With r2SCAN + spin-orbit coupling, we obtain for Na₃PdH₅ (No. 127) a r2SCAN gap with the coupling of 2.76 eV.
With r2SCAN + spin-orbit coupling, we obtain for CsHTe (Amm2) a r2SCAN gap with the coupling of 0.67 eV.
With r2SCAN + spin-orbit coupling, we obtain for C₇H₁₂AlBCl₆N₂ (No. 4) a r2SCAN gap with the coupling of 3.21 eV.
Calculations on Ac₂MgH₈ (No. 44) with r2SCAN + spin-orbit coupling yield a r2SCAN gap with the coupling of 2.50 eV.
Calculations on Sr₄PbTe₅ (No. 139) with r2SCAN + spin-orbit coupling yield a r2SCAN gap with the coupling of 1.01 eV.
Calculations on Ba2S3 (Cm) with r2SCAN + spin-orbit coupling yield a r2SCAN gap with the coupling of 2.21 eV.
Calculations on Bi₄Cu₄S₉ (No. 62) with r2SCAN + spin-orbit coupling yield a r2SCAN gap with the coupling of 0.46 eV.
With r2SCAN + spin-orbit coupling, we obtain for Ba₃Bi₂ (No. 122) a r2SCAN gap with the coupling of 0.00 eV.
Calculations on Ti₂ON₂ (No. 1) with r2SCAN + spin-orbit coupling yield a r2SCAN gap with the coupling of 1.27 eV.
Calculations on C₆H₅N₃O₄ (No. 2) with r2SCAN + spin-orbit coupling yield a r2SCAN gap with the coupling of 2.47 eV.
Calculations on ScNbPt2Sn2 (Pmn21) with r2SCAN + spin-orbit coupling yield a r2SCAN gap with the coupling of 0.58 eV.
Calculations on Hg₃HfO₂F₆ (No. 166) with r2SCAN + spin-orbit coupling yield a r2SCAN gap with the coupling of 1.17 eV.